First-principles data

hydrogenated amorphous silicon carbonitride (SiCN:H) with 39% H (modelled as Si36N22C28H54), reaction Si-H + H2S → Si-SH + H2 of one molecule with one Si-H bond, at one 1.5 Å bond picked for a low transition state, with the attacked Si bonded to 2 H, 1 N and 1 C, and the leaving H to 1 Si
functional: transition-state theory on r2SCAN+rVV10
remark: not checked against measurements; the glass is a bond-switching model; no tunnelling or back reaction
log10 of the prefactor in s⁻¹ (including the zero-point term, 25 °C): 12.3
log10 of the rate constant in s⁻¹ (once the molecule is beside the bond, 400 °C): -1.6
log10 of the rate per bond in s⁻¹ (in equilibrium with the gas at 1 bar, 400 °C): -4.8
log10 of the prefactor in s⁻¹ (including the zero-point term, 400 °C): 11.7
log10 of the rate constant in s⁻¹ (once the molecule is beside the bond, 900 °C): 3.8
log10 of the rate per bond in s⁻¹ (in equilibrium with the gas at 1 bar, 900 °C): -0.2

low-k organosilicate glass (SiCOH) with a 1:3 CH3:Si ratio (Si30C10O55H30 supercell), reaction Si-CH3 + H2O → Si-OH + CH4 of one molecule with one Si-CH3 bond, at one 1.83 Å bond picked as typical, with the attacked Si bonded to O at 1.61, O at 1.62, O at 1.64 and C at 1.83 Å, and the leaving C to 3 H and 1 Si at angles of 110°, 111° and 112° to the bond
functional: transition-state theory on r2SCAN+rVV10
remark: not checked against measurements; the glass is a bond-switching model; no tunnelling or back reaction
log10 of the prefactor in s⁻¹ (including the zero-point term, 900 °C): 12.6

methylated silica glass (SiCOH) with equal numbers of methyl groups and Si atoms (simulation cell Si22C22O33H66), reaction Si-CH3 + H2O → Si-OH + CH4 of one molecule with one Si-CH3 bond, for one representative 1.84 Å Si–C bond, attacked Si coordinated by 3 O and 1 C, leaving C by 3 H and 1 Si, at 111°, 111° and 111° to the breaking bond
functional: transition-state theory on r2SCAN+rVV10
remark: not checked against measurements; the glass is a bond-switching model; no tunnelling or back reaction
log10 of the prefactor in s⁻¹ (including the zero-point term, 25 °C): 13.8
log10 of the rate constant in s⁻¹ (once the molecule is beside the bond, 400 °C): -4.9
log10 of the rate per bond in s⁻¹ (in equilibrium with the gas at 1 bar, 400 °C): -8.0
log10 of the prefactor in s⁻¹ (including the zero-point term, 400 °C): 12.6
log10 of the rate constant in s⁻¹ (once the molecule is beside the bond, 900 °C): 2.2
log10 of the rate per bond in s⁻¹ (in equilibrium with the gas at 1 bar, 900 °C): -2.3

porous OSG (SiCOH) network of composition Si27C18O45H54 with three Si atoms for every two methyl groups, reaction Si-O + HBr → Si-Br + H-O of one molecule with one Si-O bond, for one representative 1.61 Å Si–O bond, attacked Si coordinated by 4 O, leaving O by 2 Si, Si–O–Si angle 143°
functional: transition-state theory on r2SCAN+rVV10
remark: not checked against measurements; the glass is a bond-switching model; the highest of 2 saddles; no tunnelling or back reaction
log10 of the prefactor in s⁻¹ (including the zero-point term, 25 °C): 10.9
log10 of the rate constant in s⁻¹ (once the molecule is beside the bond, 400 °C): -0.6
log10 of the rate per bond in s⁻¹ (in equilibrium with the gas at 1 bar, 400 °C): -4.8
log10 of the prefactor in s⁻¹ (including the zero-point term, 400 °C): 11.7
log10 of the rate constant in s⁻¹ (once the molecule is beside the bond, 900 °C): 4.9
log10 of the rate per bond in s⁻¹ (in equilibrium with the gas at 1 bar, 900 °C): -0.2